Al2GeS4 (P-3m1) by r²SCAN+rVV10 → modulus of elasticity in shear 23 GPa, E-modulus 59 GPa
Hf-Ta-Cu-Al compound HfTaCuAl3 (R3m) by r2SCAN → formation energy -0.46 eV atom⁻¹
hafnium lead boride (Hf4PbB7) (P-6m2) by r2SCAN → formation energy -0.92 eV atom⁻¹
tantalum iridium aluminum antimonide (Ta3Ir4Al2Sb3) (P-42m), (211) surface plane by r²SCAN+rVV10 (remark: may be polar) → γ_surf 2.16 J m⁻²
molybdenum phosphide (MoP2) (Pm) by r2SCAN → density of states at the Fermi level 0.211 per eV per atom
rubidium scandium zirconium oxide (RbSc9Zr4O2) (P-6m2) by r2SCAN → mass density 4.18 g/cc, energy above the lowest-energy combination of other phases 109 meV/atom, cohesive energy of the solid 4.79 eV atom⁻¹, density of states at the Fermi level 0.64 per eV per atom
Re-Al compound Re2Al (I4/mmm), (110) surface plane by r2SCAN → γ_surf 2.83 J m⁻²
cobalt nickel silicide (Co10Ni3Si30) (R-3m) by r2SCAN → modulus of elasticity in shear 71 GPa, E-modulus 186 GPa